Calculated properties

According to PBE, the (010) facet of InBr [Cmcm] (d_slab = 18.1 Å) has a surface energy γ of 0.04 J/m².
At the PBEsol level, the (110) surface of RuIr [P4/mmm] (7.6 Å film) shows a surface energy γ of 3.46 J/m².
According to PBEsol, the (110) facet of MgCd2ZnS2O2 [Amm2] (d_slab = 8.7 Å) (remark: doubtful: it includes the strain energy of another functional's geometry) has a surface energy γ of 0.73 J/m².
At the PBEsol level, the (100) facet of AgCu2Cl3 [I-4m2] (d_slab = 3.8 Å) shows a surface energy γ of 0.11 J/m².